DFT results

Compound; measured; Functional; Formation energy [eV atom⁻¹]
orthorhombic Ba2SiO4; formation enthalpy = -2284.9 kJ/mol (298 K); r2SCAN+D3; -3.32